Computed values

| formula | system | method | remark | result |
|---|---|---|---|---|
| amorphous In-Ga oxide (In:Ga = 2:1) | In atom (bonded to 5 O and 1 H; to 6 O without the defect; 2.14 Å from the defect) at an O vacancy holding one H (charge +1; as H on metal; the missing O was bonded to 4 In; nearest metals In at 2.0 Å, In at 2.3 Å, In at 2.4 Å, In at 2.5 Å and In at 3.3 Å) | LAK on r²SCAN geometries | such values missed their lab check, which had only other elements; a learned potential made the glass; includes a lasting rearrangement of the glass | quadrupole coupling C_Q of ¹¹⁵In -165 MHz |
| amorphous In-Zn oxide (In:Zn = 5:1) | In atom (bonded to 4 O; 3.63 Å from the defect) at an O vacancy holding one H (charge +1; as H on metal; the missing O was bonded to 3 In; nearest metals In at 2.0 Å, In at 2.0 Å, In at 2.2 Å, Zn at 3.3 Å and In at 3.6 Å) | DFT (r2SCAN) | such values missed their lab check, which had only other elements; a learned potential made the glass | quadrupole coupling C_Q of ¹¹⁵In 276 MHz; field-gradient asymmetry η 0.73 |